DFT results

Compound, Space group, System, Method, Remark, Result
"chlorinated α-Al2O3(0001), with 5.1 terminal Cl and 5.1 bridging OH per nm²", -, "reaction O-H* + AlMe2(OiPr) → O-AlMe(OiPr)* + CH4 (first ligand exchange), 1.37 nm² cell", transition-state theory on HSE06-D3(BJ)//r2SCAN+rVV10, r2SCAN+rVV10 missed its lab check on barriers, log10 of the rate constant in s⁻¹ from the adsorbed state at 100 °C -3.3; log10 of the rate constant in s⁻¹ from the adsorbed state at 200 °C -0.2; log10 of the rate constant in s⁻¹ from the adsorbed state at 300 °C 1.9; log10 of the rate constant in s⁻¹ from the adsorbed state at 400 °C 3.3
cubic BN, "F-43m, no. 216", "N primary knock-on atom (PKA), 184-atom simulation box at 0 K, one trajectory at recoil energy 29.7 eV, 4 bonded B neighbours, knock-on direction tilted approx. 3° from [110] and 33° from the direction towards one of them, N atom 2.5 Å forward along the recoil axis and 0.1 Å off it", HSE06 on r2SCAN geometries, not checked against measurements, stored defect energy after relaxation 14.46 eV
the aqueous oxidation of the Si-Si bond of SiH(SiH3)F-SiH3 (a cluster model of silicon) by H2O2 with HCl, -, "3 further explicit waters, etchant at 1 mol/L, its parts already together, multistep oxidation", LC-ωPBE-D3(BJ)/SMD//B3LYP-D4, "this method missed its lab check; in ωB97M-V/SMD it lies below a neighboring minimum, so is no barrier from that side", free energy of TS1 (Si–O formation with H transfer) relative to the isolated reactants at 25 °C 55.5 kJ/mol
hexagonal GaN, -, "Re(Ga) defect, charge +1, spin 1/2, about Cs symmetry, nucleus: Ga with 4 N at 1.94 to 1.98 Å, 3.28 Å from the atom with the most spin, mean of 2 alike", PBEsol on HSE06 geometries, -, ⁶⁹Ga nuclear quadrupole coupling eQV_zz/h 9.14 MHz; atomic spin population (Voronoi partitioning) 0.008 electrons
"conversion of adsorbed amidine HMe-amd to adsorbed amidinate Me-amd plus adsorbed H on RuAl(110), Al/Ru-terminated", -, "HMe-amd: N,N'-dimethylacetamidine, Me-amd: N,N'-dimethylacetamidinate", r2SCAN+rVV10//rev-vdW-DF2, not checked against measurements; the slab's lower magnetic state isn't used, energy of reaction with all species adsorbed separately -0.35 eV
amorphous ternary oxide containing indium and zinc in a mole ratio of 1 to 2, -, "Zn atom (bonded to 3 O and 1 H; to 4 O without the defect; 1.82 Å from the defect) at an O vacancy holding one H (charge +1; as H on metal; the missing O was bonded to 4 Zn; nearest metals Zn at 1.8 Å, Zn at 1.8 Å, Zn at 2.0 Å, Zn at 2.4 Å and Zn at 3.1 Å)", r2SCAN, such values missed their lab check; a learned potential made the glass, electric quadrupole interaction constant C_Q(⁶⁷Zn) 21.7 MHz; electric field gradient asymmetry parameter 0.44
a-In–Ga–Zn–O with cation ratio In:Ga:Zn = 2:3:1, -, "O atom (bonded to 1 In, 1 Ga and 1 Zn; 2.56 Å from the defect) at an O vacancy holding two H (charge 0; as two H on metals; the missing O was bonded to 2 In and 1 Ga; nearest metals Ga at 1.8 Å, In at 2.1 Å, In at 2.5 Å, Ga at 3.0 Å and Zn at 3.0 Å)", r2SCAN, such values missed their lab check; a learned potential made the glass, ¹⁷O C_Q 5.52 MHz; electric field gradient asymmetry parameter 0.47
the aqueous cleavage of the Si-O bond of Si(OSiH3)F2-OSiH3 (a cluster model of SiO2) by HF2⁻, -, "1 further explicit water, etchant at 1 mol/L, associative path", LC-ωPBE-D3(BJ)/SMD//B3LYP-D4, "this method missed its lab check; with so few waters the separated reactants lie too high, so the etchant seems too reactive", free energy of the product complex with respect to the isolated reactants at 25 °C -2.1 kJ/mol